Computed values

At the LC-ωPBE-D3(BJ)/SMD//B3LYP-D4 with no outer waters level, the aqueous equilibrium [SnCl2(H2O)] + Cl⁻ ⇌ [SnCl3]⁻ + H2O (remark: the same calculation in ωB97M-V/SMD missed its lab check; the method's mean absolute error on like measurements is 10.4 log units) shows a base-10 logarithm of the binding constant K at 25 °C of 9.2.
At the ωB97M-V/SMD//B3LYP-D4 with 12 explicit outer waters level, [NiI(H2O)5]⁺(aq) + I⁻(aq) ⇌ [NiI2(H2O)4](aq) + H2O (remark: this method missed its lab check; the method's mean absolute error on like measurements is 2.5 log units) shows a base-10 logarithm of the binding constant K at 25 °C of -3.1 and a standard reaction Gibbs energy at 25 °C of 17.5 kJ mol⁻¹.
According to PBE0-D3(BJ)/SMD//B3LYP-D4 with 12 explicit outer waters, the aqueous equilibrium [Ba(H2O)9]²⁺ + C5H7O2⁻ ⇌ [Ba(C5H7O2)(H2O)7]⁺ + 2 H2O (ligand, in any protonation state: acetylacetonate) (remark: the same calculation in ωB97M-V/SMD missed its lab check; the method's mean absolute error on like measurements is 3.3 log units) has a base-10 logarithm of the binding constant K at 25 °C of 6.6.
According to ωB97M-V/C-PCM//B3LYP-D4 with no outer waters, the aqueous equilibrium [Cr(SO4)(H2O)5]⁺ + SO4²⁻ ⇌ [Cr(SO4)2(H2O)4]⁻ + H2O (ligand, in any protonation state: sulfate) (remark: the same calculation in ωB97M-V/SMD missed its lab check) has a base-10 logarithm of the binding constant K at 25 °C of 23.1.
According to ωB97M-V/SMD//B3LYP-D4 with no outer waters, [GeCl(H2O)2]⁺(aq) + Cl⁻(aq) ⇌ [GeCl2(H2O)](aq) + H2O (remark: this method missed its lab check; the method's mean absolute error on like measurements is 9.3 log units) has a base-10 logarithm of the binding constant K at 25 °C of 11.7 and a standard reaction Gibbs energy at 25 °C of -67.0 kJ mol⁻¹.
According to r2SCAN-D4/SMD//B3LYP-D4 with 12 explicit outer waters, the aqueous ligand substitution [Cr(C2H8NO)(OH)(H2O)4]³⁺ + C2H7NO → [Cr(C2H7NO)(C2H8NO)(OH)(H2O)2]³⁺ + 2 H2O (ligand, in any protonation state: ethanolamine) (remark: the same calculation in ωB97M-V/SMD missed its lab check; the method's mean absolute error on like measurements is 2.9 log units) has a base-10 logarithm of the binding constant K at 25 °C of 6.2.
According to ωB97M-V/SMD//B3LYP-D4 with no outer waters, [Cr(C3H2O4)(H2O)4]⁺(aq) + C3H2O4²⁻(aq) ⇌ [Cr(C3H2O4)2(H2O)2]⁻(aq) + 2 H2O (ligand, in any protonation state: malonate) (remark: this method missed its lab check; the method's mean absolute error on like measurements is 9.3 log units) has a base-10 logarithm of the binding constant K at 25 °C of 20.3 and a standard reaction Gibbs energy at 25 °C of -116.0 kJ mol⁻¹.
According to PBE0-D3(BJ)/SMD//B3LYP-D4 with 12 explicit outer waters, the reaction [V(H2O)6]³⁺ + C3H2O4²⁻ ⇌ [V(C3H2O4)(H2O)4]⁺ + 2 H2O in aqueous solution (ligand, in any protonation state: malonate) (remark: the same calculation in ωB97M-V/SMD missed its lab check; the method's mean absolute error on like measurements is 3.3 log units) has a base-10 logarithm of the binding constant K at 25 °C of 10.5.
At the r2SCAN-D4/SMD//B3LYP-D4 with 12 explicit outer waters level, [Fe(C3H4N2)2(H2O)4]^3+ + C3H4N2 <=> [Fe(C3H4N2)3(H2O)3]^3+ + H2O (aqueous) (ligand, in any protonation state: imidazole) (remark: the same calculation in ωB97M-V/SMD missed its lab check; the method's mean absolute error on like measurements is 2.9 log units) shows a base-10 logarithm of the binding constant K at 25 °C of 0.9.
At the ωB97M-V/C-PCM//B3LYP-D4 with no outer waters level, the substitution of C2H4NO2⁻ for H2O in aqueous [Ti(H2O)6]³⁺ to form [Ti(C2H5NO2)(OH)(H2O)4]²⁺ (ligand, in any protonation state: glycinate) (remark: the same calculation in ωB97M-V/SMD missed its lab check) shows a base-10 logarithm of the binding constant K at 25 °C of 34.2.
At the PBE0-D3(BJ)/SMD//B3LYP-D4 with 12 explicit outer waters level, [RhCl2(H2O)4]⁺(aq) + Cl⁻(aq) ⇌ [RhCl3(H2O)3](aq) + H2O (remark: the same calculation in ωB97M-V/SMD missed its lab check; the method's mean absolute error on like measurements is 3.3 log units) shows a base-10 logarithm of the binding constant K at 25 °C of 2.6.
At the PBE0-D3(BJ)/SMD//B3LYP-D4 with 12 explicit outer waters level, the aqueous equilibrium [Ge(H2O)4]²⁺ + H2PO4⁻ ⇌ [Ge(H2PO4)(H2O)2]⁺ + 2 H2O (ligand, in any protonation state: phosphate) (remark: the same calculation in ωB97M-V/SMD missed its lab check; the method's mean absolute error on like measurements is 3.3 log units) shows a base-10 logarithm of the binding constant K at 25 °C of 5.1.
According to ωB97M-V/SMD//B3LYP-D4 with 12 explicit outer waters plus a DLPNO-CCSD(T) correction found without them, Pb(C2H3O2)(H2O)3+ + C2H3O2- = Pb(C2H3O2)2(H2O) + 2 H2O (in aqueous solution) (ligand, in any protonation state: acetate) (remark: the same calculation in ωB97M-V/SMD missed its lab check; the method's mean absolute error on like measurements is 2.3 log units) has a base-10 logarithm of the binding constant K at 25 °C of 3.5.
At the PBE0-D3(BJ)/SMD//B3LYP-D4 with 12 explicit outer waters level, [Cr(NH2OH)(H2O)5]^3+ + NH2OH <=> [Cr(NH2OH)2(H2O)4]^3+ + H2O (aqueous) (ligand, in any protonation state: hydroxylamine) (remark: the same calculation in ωB97M-V/SMD missed its lab check; the method's mean absolute error on like measurements is 3.3 log units) shows a base-10 logarithm of the binding constant K at 25 °C of 5.7.
At the ωB97M-V/C-PCM//B3LYP-D4 with no outer waters level, the aqueous equilibrium [Fe(H2O)6]³⁺ + C9H6NO⁻ ⇌ [Fe(C9H6NO)(H2O)4]²⁺ + 2 H2O (ligand, in any protonation state: 8-hydroxyquinolinate) (remark: the same calculation in ωB97M-V/SMD missed its lab check; a ligand is largely a radical, so the oxidation state is only formal) shows a base-10 logarithm of the binding constant K at 25 °C of 42.3.
At the PBE0-D3(BJ)/SMD//B3LYP-D4 with 12 explicit outer waters level, [Fe(H2O)6]²⁺(aq) + C10H12N2O8⁴⁻(aq) ⇌ [Fe(C10H12N2O8)]²⁻(aq) + 6 H2O (ligand, in any protonation state: ethylenediaminetetraacetate) (remark: the same calculation in ωB97M-V/SMD missed its lab check; the method's mean absolute error on like measurements is 3.3 log units) shows a base-10 logarithm of the binding constant K at 25 °C of 33.3.
According to LC-ωPBE-D3(BJ)/SMD//B3LYP-D4 with no outer waters, the reaction [Ti(H2O)6]³⁺ + C3H2O4²⁻ ⇌ [Ti(C3H2O4)(H2O)4]⁺ + 2 H2O in aqueous solution (ligand, in any protonation state: malonate) (remark: the same calculation in ωB97M-V/SMD missed its lab check; the method's mean absolute error on like measurements is 10.4 log units) has a base-10 logarithm of the binding constant K at 25 °C of 25.0.
At the ωB97M-V/SMD//B3LYP-D4 with no outer waters level, the inner-sphere complexation of [Fe(H2O)6]²⁺ with Br⁻ in water to give [FeBr(H2O)5]⁺ and H2O (remark: this method missed its lab check; the method's mean absolute error on like measurements is 9.3 log units) shows a base-10 logarithm of the binding constant K at 25 °C of 6.1 and a standard reaction Gibbs energy at 25 °C of -34.8 kJ mol⁻¹.
At the ωB97M-V/SMD//B3LYP-D4 with no outer waters level, the aqueous equilibrium [ZnBr(H2O)5]⁺ + Br⁻ ⇌ [ZnBr2(H2O)2] + 3 H2O (remark: this method missed its lab check; the method's mean absolute error on like measurements is 9.3 log units) shows a base-10 logarithm of the binding constant K at 25 °C of 9.1 and a standard reaction Gibbs energy at 25 °C of -52.1 kJ mol⁻¹.
At the LC-ωPBE-D3(BJ)/SMD//B3LYP-D4 with no outer waters level, [Rh(NH3)3(H2O)3]^3+ + NH3 <=> [Rh(NH3)4(H2O)2]^3+ + H2O (aqueous) (remark: the same calculation in ωB97M-V/SMD missed its lab check; the method's mean absolute error on like measurements is 10.4 log units) shows a base-10 logarithm of the binding constant K at 25 °C of 12.1.
At the r2SCAN-D4/SMD//B3LYP-D4 with 12 explicit outer waters level, the aqueous complexation reaction [Ce(H2O)8]³⁺ + C6H5O3⁻ = [Ce(C6H5O3)(H2O)6]²⁺ + 2 H2O (ligand, in any protonation state: maltolate) (remark: the same calculation in ωB97M-V/SMD missed its lab check; the method's mean absolute error on like measurements is 2.9 log units; Ce's f orbital was held fixed, which can move it by several kJ/mol) shows a base-10 logarithm of the binding constant K at 25 °C of 9.8.
At the ωB97M-V/SMD//B3LYP-D4 with no outer waters level, the aqueous equilibrium [In(H2PO4)2(H2O)4]⁺ + H2PO4⁻ ⇌ [In(H2PO4)3(H2O)3] + H2O (ligand, in any protonation state: phosphate) (remark: this method missed its lab check; the method's mean absolute error on like measurements is 9.3 log units) shows a base-10 logarithm of the binding constant K at 25 °C of 9.5 and a standard reaction Gibbs energy at 25 °C of -54.2 kJ mol⁻¹.
According to ωB97M-V/C-PCM//B3LYP-D4 with no outer waters, the formation of [Ag(C3H3N2)2]⁻ from [Ag(C3H4N2)(OH)] and C3H3N2⁻ in aqueous solution with release of H2O (ligand, in any protonation state: pyrazole) (remark: the same calculation in ωB97M-V/SMD missed its lab check) has a base-10 logarithm of the binding constant K at 25 °C of 12.2.
At the ωB97M-V/SMD//B3LYP-D4 with 12 explicit outer waters level, the aqueous equilibrium [Ru(C2O4)2(H2O)2]⁻ + C2O4²⁻ ⇌ [Ru(C2O4)3]³⁻ + 2 H2O (ligand, in any protonation state: oxalate) (remark: this method missed its lab check; the method's mean absolute error on like measurements is 2.5 log units) shows a base-10 logarithm of the binding constant K at 25 °C of 1.2 and a standard reaction Gibbs energy at 25 °C of -7.1 kJ mol⁻¹.